PBEsol predicts that KTlI₂ (space group R3m, #160) has a C13 of 12.15 GPa, a C33 of 26.77 GPa, a C44 of 9.75 GPa, an isotropic Poisson ratio (VRH) of 0.325, a longitudinal wave velocity of the polycrystalline aggregate of 2.132 km s⁻¹ and a transverse wave speed cT in a polycrystalline solid of 1.085 km s⁻¹.
r²SCAN predicts that LaLu₄AgS₈ (space group R3m, #160) has a formation energy of -2.08 eV atom⁻¹.
PBEsol predicts that B7N2P4As (space group R3m) has a formation energy of -0.21 eV atom⁻¹.
LDA gives GaAsS₃Se (space group P1, #1) an average volume per atom of 22.5 Å^3/atom.
MACE-MPA-0 (machine-learned potential) predicts that TaPd₂Pt (space group P4/mmm, #123) has a formation energy of -0.43 eV atom⁻¹.
r2SCAN+D3(BJ) gives AgCu2SbTe4 (space group I-42m) (+0.75% biaxial strain in the (110) plane) an average DOS within approximately ±0.2 eV of the Fermi level of 0.163 states/eV per atom, a strain energy Es of 0.881 meV per atom and a ⟨σ∥⟩ (tension positive) of 0.651 GPa.
r²SCAN predicts that EuSnSeTe (space group R-3m) has a calculated energy band gap of 0.00 eV.
WC predicts that Rb2Au2Se3S (space group Amm2) has an average volume per atom of 27.5 Å^3/atom.
r2SCAN+SOC gives YMn2SnSi (space group Cmcm) a magnetization M of 1.46 Bohr magnetons per atom.
PBEsol predicts that SnGe3Te4 (space group Pm-3m) has a formation energy of -0.12 eV atom⁻¹.
HSE06 predicts that Rb₂WO₂F₄ (space group C2/m, #12) has a calculated Eg^dir of 4.271 eV.
mTASK predicts that PbCdSTe (space group R3m, #160) has an effective mass of electrons of 0.21 m_e.
HSE06 predicts that Ag2CdGeSeTe3 (space group Cm) (-1% uniaxial strain along [100]) has a calculated energy band gap of 0.56 eV.
SOGGA predicts that InAl2GaO6 (space group Cm) has a calculated energy band gap of 2.55 eV.
r²SCAN predicts that Ba₃P₂O₂S₆ (space group P-3m1, #164) has a unit cell dimension a of 6.887 Å, a c of 7.838 Å, a ρ of 3.602 g/cm^3 and a nearest-neighbor distance averaged over all atoms of 2.059 Å.
r²SCAN gives IrPt₃ (space group P4/mmm, #123) an incompressibility of 294 GPa.